Simulation summary

| Formula | Symmetry | System | Method | Result |
|---|---|---|---|---|
| Ca<sub>7</sub>MgTa<sub>32</sub>O<sub>88</sub> | P312 | ISPIN = 1 | r²SCAN | ρ 7.59 g cm⁻³; cohesive energy 7.27 eV atom⁻¹ |
| MnAsS<sub>3</sub> | C2/m | - | r2SCAN+rVV10 | ρ 3.50 g cm⁻³; formation energy ΔE<sub>cp</sub> relative to the most competing phases 90 meV/atom; cohesive energy 3.61 eV atom⁻¹ |
| Ba<sub>3</sub>In<sub>2</sub>Sn<sub>3</sub> | Cmcm | - | r2SCAN+rVV10 | ρ 6.04 g cm⁻³; formation energy ΔE<sub>cp</sub> relative to the most competing phases 37 meV/atom; cohesive energy 3.52 eV atom⁻¹; electronic DOS g(E<sub>F</sub>) 0.24 per eV per atom |
| GeVO<sub>2</sub> | C2/m | - | r2SCAN+U | ρ 5.33 g cm⁻³; formation energy ΔE<sub>cp</sub> relative to the most competing phases 180 meV/atom; electronic DOS g(E<sub>F</sub>) 0.13 per eV per atom |